Calculated properties

[PBE0-D3(BJ)] gas-phase reaction BMe2(dmp) → BMe2 + dmp, dmp: 3-dimethylaminopropyl (remark: not checked against measurements): enthalpy of bond dissociation at 298 K = 467.3 kJ/mol, ΔS(298 K, 1 bar) for the reaction = 250 J/(mol K)
[PBE0-D3(BJ)] gas-phase reaction TeCl(NEt2) → TeCl + NEt2 (remark: not checked against measurements; spin-orbit coupling is treated only roughly): enthalpy of bond dissociation at 298 K = 185.8 kJ/mol, ΔS(298 K, 1 bar) for the reaction = 167 J/(mol K)
[PBE0-D3(BJ)] gas-phase reaction Rh(EtCp)(CO)2 → Rh(CO)2 + EtCp (remark: not checked against measurements): enthalpy of bond dissociation at 298 K = 357.5 kJ/mol, ΔS(298 K, 1 bar) for the reaction = 207 J/(mol K)
[PBE0-D3(BJ)] the gas-phase reaction IrBr → Ir + Br (remark: not checked against measurements; spin-orbit coupling is treated only roughly): enthalpy of bond dissociation at 298 K = 296.6 kJ/mol, ΔS(298 K, 1 bar) for the reaction = 101 J/(mol K)
[CCSD(T)//PBE0-D3(BJ)] the gas-phase reaction MoO2I2 → MoO2I + I: enthalpy of bond dissociation at 298 K = 279.7 kJ/mol
[ωB97M(2)//PBE0-D3(BJ)] gas-phase reaction SiMe3(OtBu) → SiMe2(OtBu) + Me: enthalpy of bond dissociation at 298 K = 393.8 kJ/mol
[ωB97M-V//PBE0-D3(BJ)] gas-phase reaction SiCl3(OSiH3) → SiCl2(OSiH3) + Cl: enthalpy of bond dissociation at 298 K = 476.7 kJ/mol, Gibbs free energy of reaction at 298 K and 1 bar = 432 kJ/mol, Gibbs free energy of reaction at 500 K and 1 bar = 402 kJ/mol, Gibbs free energy of reaction at 700 K and 1 bar = 372 kJ/mol
[r²SCAN-D4//PBE0-D3(BJ)] the gas-phase reaction SbH3 → SbH2 + H: enthalpy of bond dissociation at 298 K = 270.4 kJ/mol
[PBE0-D3(BJ)] gas-phase reaction AlF3(NH3) → AlF3 + NH3 (remark: this method missed its lab check): enthalpy of bond dissociation at 298 K = 167.0 kJ/mol, ΔS(298 K, 1 bar) for the reaction = 134 J/(mol K)
[ωB97M(2)//PBE0-D3(BJ)] the gas-phase reaction TiCl3I → TiCl2I + Cl: enthalpy of bond dissociation at 298 K = 382.8 kJ/mol
[r²SCAN-D4//PBE0-D3(BJ)] gas-phase reaction GeCl(OiPr)3 → GeCl(OiPr)2 + OiPr (remark: not checked against measurements): enthalpy of bond dissociation at 298 K = 348.8 kJ/mol
[PBE0-D3(BJ)] gas-phase reaction B(SiMe3)Cl2 → BCl2 + SiMe3 (remark: not checked against measurements): enthalpy of bond dissociation at 298 K = 357.9 kJ/mol, ΔS(298 K, 1 bar) for the reaction = 161 J/(mol K)
[PBE0-D3(BJ)] gas-phase reaction InMe2(NEtMe) → InMe(NEtMe) + Me (remark: not checked against measurements): enthalpy of bond dissociation at 298 K = 256.5 kJ/mol, ΔS(298 K, 1 bar) for the reaction = 144 J/(mol K)
[ωB97M-V//PBE0-D3(BJ)] gas-phase reaction In(OEt) → In + OEt (remark: not checked against measurements; spin-orbit coupling is treated only roughly): enthalpy of bond dissociation at 298 K = 325.9 kJ/mol, Gibbs free energy of reaction at 298 K and 1 bar = 289 kJ/mol, Gibbs free energy of reaction at 500 K and 1 bar = 262 kJ/mol, Gibbs free energy of reaction at 700 K and 1 bar = 235 kJ/mol
[PBE0-D3(BJ)] gas-phase reaction MoO2I2 → MoOI2 + O (remark: not checked against measurements): enthalpy of bond dissociation at 298 K = 566.0 kJ/mol, ΔS(298 K, 1 bar) for the reaction = 158 J/(mol K)
[PBE0-D3(BJ)] gas-phase reaction Fe(iPr-fmd)2 → Fe(iPr-fmd) + iPr-fmd, iPr-fmd: N,N'-diisopropylformamidinato (remark: not checked against measurements; a ground state's spin is unsure): enthalpy of bond dissociation at 298 K = 429.0 kJ/mol, ΔS(298 K, 1 bar) for the reaction = 202 J/(mol K)